Calculated properties

monoclinic CrTa5C6 (No. 12) | DFT-PBEsol | cell volume per atom: 10.7 Å3/atom
tetragonal ordered W0.75Mo0.25O3 (No. 99), biaxial ε_∥ = +0.8%, (001) plane | PET-OMat-S (machine-learned potential) | cell volume per atom: 14.5 Å3/atom
trigonal Bi6TeSe5 (No. 156) | GFN1-xTB (tight binding) | cell volume per atom: 27.4 Å3/atom
orthorhombic HfSi3CGe3 (No. 25), biaxial ε_∥ = -2%, (100) plane | DFT-PBEsol | length of lattice vector a: 3.928 Å | unit cell dimension b: 7.031 Å | c lattice constant: 5.450 Å | ρ: 5.435 g cm⁻³ | average nearest-neighbor distance: 2.164 Å | smallest first-neighbour distance of hafnium: 2.168 Å
monoclinic In2Na2S3 (No. 12) | DFT-PBE | electron band mass: 0.25 m_e
rhombohedral ordered Ba0.5Sr0.5TiO3 (No. 160) | PBE+U | electron band mass: 0.88 m_e
monoclinic FeRuSe4 (No. 10) | DFT (LDA) | arithmetic mean of the Voigt and Reuss shear moduli: 98.04 GPa | isotropic Young's modulus in the Voigt–Reuss–Hill (VRH) scheme: 242.0 GPa | Poisson's ratio (Hill): 0.234 | polycrystalline longitudinal sound velocity: 5.985 km/s | v_t (polycrystal): 3.526 km/s
monoclinic ordered WS0.5Se1.5 (No. 10) | MACE-MPA-0+D3(BJ) (machine-learned potential) | cell volume per atom: 19.7 Å3/atom
tetragonal RuZrSr2O6 (No. 87) | DFT (LDA) (remark: doubtful: the average over energy may be far from the value at the Fermi level itself, and can even change the other way) | density of states within about 0.2 eV of the Fermi energy: 0.323 states/eV per atom
monoclinic Al2Ga2N3P (No. 6) | DFT-PBEsol (remark: doubtful: the gap is so narrow that the bands may be inverted) | electron band mass: 0.22 m_e
GeSiO4 (P2) | rigid-ion Morse (force field) | cell volume per atom: 14.4 Å3/atom
trigonal GaSc2N3 (No. 164) | DFT-PBE | ΔE_f: -1.26 eV/atom
tetragonal VTaO5 (No. 107), at 16 GPa | rVV10 | calculated minimum direct band gap: 0.456 eV
triclinic WO3 (No. 1), biaxial ε_∥ = -2.25%, (001) plane | DFT-PBE (remark: doubtful) | m_h* (harmonic average over directions): 3.028 m_e
In3NAs2 (I-4m2) | HSEsol | calculated energy gap: 0.00 eV
monoclinic Ir3PdGe2Si2 (No. 6) | DFT-PBE | ΔE_f: -0.52 eV/atom
tetragonal MnCdTe2 (No. 123) | WC (remark: not the ground state) | total magnetic moment per atom: 1.19 μ_B/atom
trigonal Zn2NCl (No. 156), biaxial ε_∥ = +2%, (0001) plane | PBE+D3(BJ) | strain component in the direction normal to (0001): -1.005 %
trigonal HfSi3C2Ge2 (No. 156) | DFT-PBE | density of states within about 0.2 eV of the Fermi energy: 0.324 states/eV per atom
ordered NiSe0.5Te0.5, sheet | MACE-MPA-0 (machine-learned potential) | ΔE_f: -0.22 eV/atom
hexagonal ordered ScRuAs0.5P0.5 (No. 174) | MACE-MPA-0 (machine-learned potential) (remark: without LO-TO splitting) | highest phonon wavenumber at q = 0 (without LO–TO splitting): 286 cm^-1
ordered VSe0.75S0.75Te0.5, sheet | PBE+D3(BJ) | density of states within about 0.2 eV of the Fermi energy: 0.559 states/eV per atom | spin polarization P close to the Fermi level: -7.96 % | largest atomic spin magnetic moment: 0.848 μ_B
monoclinic SnCoNa2O4 (No. 12), biaxial ε_∥ = -1%, (001) plane | DFT-PBE | total magnetic moment per atom: 0.38 μ_B/atom
Cs2ClBr (P4/mmm) | DFT-PBEsol | cell volume per atom: 36.0 Å3/atom